First-principles data

## tetragonal SrTiO3 (space group I4/mcm), La on Sr's site, charge +1, atom: Sr with 12 O at 2.64 to 2.90 Å, 3.9 Å from the defect
r²SCAN ΔSCF results
remark: such values missed their lab check, which had only other elements
core-level Sr 3d binding-energy shift (relative to the perfect crystal): -0.07 eV
initial-state part of the Sr 3d shift (relative to the perfect crystal): -0.08 eV
final-state (screening) part of the Sr 3d shift (relative to the perfect crystal): 0.01 eV